DFT results

[HSE] CsMgNpF6 (space group Imma): calculated direct gap Eg^dir = 3.84 eV
[r²SCAN] Pt₈Pd₃Rh (space group P1, triclinic): calculated bandgap = 0.0 eV
[r²SCAN] InAuCu₃ (space group Imma, orthorhombic): density of electronic states at εF = 0.26 per eV per atom
[r2SCAN+rVV10] InBr₂Cl (space group C2, monoclinic): single-crystal elastic constant C11 = 41.9 GPa, single-crystal elastic constant C12 = 16.2 GPa, single-crystal elastic constant C13 = 5.0 GPa, single-crystal elastic constant C22 = 39.8 GPa, single-crystal elastic constant C23 = 6.1 GPa, single-crystal elastic constant C33 = 22.6 GPa
[r2SCAN+rVV10] ordered Sr₀.₂₅Ca₀.₇₅Br₂ (space group R3̄m, rhombohedral): number of 4p electrons per bromine atom in filled states = 5.7, band center ε_4p − E_VBM of occupied Br states = -1.29 eV
[HSE] Rb2PaNp3O12 (space group P1): calculated direct gap Eg^dir = 3.19 eV
[r²SCAN] Zn₂Pd₃Mg₂ (space group Cmmm, orthorhombic): calculated bandgap = 0.0 eV
[r²SCAN] ordered Ta₁.₅Nb₁.₅Sb (space group Pmm2, orthorhombic): density of electronic states at εF = 0.31 per eV per atom